When As at the P position (AsP) in P3 Te4 Y8 Zn1 in R$\bar{3}$m (1 in 6) is calculated with optB88-vdW, the average DOS within approximately ±0.4 eV of the Fermi level is 0.444 states/eV per atom.